First-principles data

| compound | symmetry | case | functional | depth of the defect donor level below the conduction band edge (DD-RSH-CAM functional) [eV] | DD-RSH-CAM acceptor ionisation energy of the defect, measured from the valence band edge [eV] | depth of the deepest CTL from the closest band edge (DD-RSH-CAM functional) [eV] |
|---|---|---|---|---|---|---|
| SiS2 | P21/c | Ge_i | the study of a defect in DD-RSH-CAM (with r2SCAN+rVV10's lattice and size correction) | 2.83 | 4.20 | 2.18 |